DFT results

Sc2Zn3Al [P63/mmc] by MS-B86bl -> density of states within about 0.4 eV of the Fermi level 0.726 states/eV per atom
A15 Cr3Pt [Pm-3n] by r²SCAN -> density of states within about 0.4 eV of the Fermi level 1.325 states/eV per atom
RuNiSi [Pnma, no. 62] by HSE -> density of states within about 0.4 eV of the Fermi level 0.450 states/eV per atom
MgYAuCu [F-43m, no. 216], Ag-for-Au substitution, substituted fraction x = 1/8 by r²SCAN -> density of states within about 0.4 eV of the Fermi level 0.573 states/eV per atom
NiCuAl₃ [R3m, no. 160], neutral antisite Cu on the Ni sublattice, supercell size: 35 atoms by GGA-PBEsol -> density of states within about 0.4 eV of the Fermi level 0.355 states/eV per atom
Ta₂NbNi₃Al₆ [Cm, no. 8], neutral antisite Nb on the Al sublattice (site 3 of 6), supercell size: 36 atoms by r²SCAN+SOC -> density of states within about 0.4 eV of the Fermi level 0.611 states/eV per atom
Ta₁₃W₃ [Amm2, no. 38], neutral missing Ta atom (site 2 of 7), supercell size: 32 atoms by GGA-PBEsol -> density of states within about 0.4 eV of the Fermi level 1.076 states/eV per atom
NbPd2Al3 [P4/mmm], Mn substituting for Nb, 1 in 4 by HSE -> density of states within about 0.4 eV of the Fermi level 0.281 states/eV per atom, spin polarisation near the Fermi level -5.27 %, net spin moment of the cell 3.298 μB, largest spin moment on one atom 4.082 μB
Hf₃Fe₈Sn [Cm, no. 8] by GGA-PBEsol -> density of states within about 0.4 eV of the Fermi level 0.819 states/eV per atom, spin polarisation near the Fermi level -4.25 %, largest spin moment on one atom 1.826 μB
TiVMo₂O₆ [R3, no. 146], Hf-for-Ti substitution, substituted fraction x = 1/4 by GGA-PBEsol (remark: doubtful) -> density of states within about 0.4 eV of the Fermi level 0.504 states/eV per atom, spin polarisation near the Fermi level -7.55 %, net spin moment of the cell 3.607 μB, largest spin moment on one atom 1.054 μB
MoSi2-type Ti2Pd [I4/mmm] by HSE12 -> density of states within about 0.4 eV of the Fermi level 0.457 states/eV per atom
PtPd₁₂In₃ [P4/mmm, no. 123], Cd-for-In substitution (site 1 of 2), substituted fraction x = 1/6 by r²SCAN+SOC -> density of states within about 0.4 eV of the Fermi level 0.880 states/eV per atom